We ran an optimally tuned hybrid (PBE-based) on Cs3ErO3 (space group C2/m) (remark: 4f levels left out) and found that its computed excess of the least direct gap over the band gap, by the optimally tuned hybrid is 0.00 eV, its tuned share of exact exchange at short range is 23.6 % and its spread of the Wannier function that it's tuned on is 1.78 Å².
We ran an optimally tuned hybrid (PBE-based, with a spin-orbit correction) on K2NaAlAs2 (space group Ibam) and found that its computed excess of the least direct gap over the band gap, by the optimally tuned hybrid is 0.13 eV.
We ran an optimally tuned hybrid (PBE-based, with a spin-orbit correction) on HgCd3Se4 (space group P-43m) and found that its computed excess of the least direct gap over the band gap, by the optimally tuned hybrid is 0.00 eV.
When LiAlSe2 (space group Pna2_1) is calculated with an optimally tuned hybrid (PBE-based, with a spin-orbit correction), the computed excess of the least direct gap over the band gap, by the optimally tuned hybrid is 0.00 eV.
When ZrSi2O6 (space group C2/c) is calculated with an optimally tuned hybrid (PBE-based, with a spin-orbit correction), the computed excess of the least direct gap over the band gap, by the optimally tuned hybrid is 0.10 eV.
We ran an optimally tuned hybrid (PBE-based, with a spin-orbit correction) on ScGaO3 (space group Pna2_1) and found that its computed excess of the least direct gap over the band gap, by the optimally tuned hybrid is 0.00 eV.
We ran an optimally tuned hybrid (PBE-based, with a spin-orbit correction) on monoclinic AlNbO4 and found that its computed excess of the least direct gap over the band gap, by the optimally tuned hybrid is 0.25 eV.
When Cu2AlBS4 (space group I-4) is calculated with an optimally tuned hybrid (PBE-based, with a spin-orbit correction), the computed excess of the least direct gap over the band gap, by the optimally tuned hybrid is 0.00 eV.